Simulation summary

crystal; space group; system; functional; ionization energy [eV]
LiSnSb; Cmc2₁; (100) face, 8.5 Å thick film; DFT (PBE); 4.22